Computed values

Crystal, Space group, System, Method, Result
Au9 Rh1 Y5, #79, -, r2SCAN meta-GGA, energy of formation -0.88 eV/atom
Cu3 Po4 Ta1, #215, "temperature: 900, carriers: electrons, doping: 19", "AMSET, without screening, in r²SCAN with spin-orbit coupling", mobility of electrons at 900 K by AMSET 15 cm²/(V s); Seebeck coefficient with 10¹⁹ electrons per cm³ at 900 K by AMSET -549 μV/K; peak power factor with electrons at 900 K by AMSET 30.4 μW/(cm K²)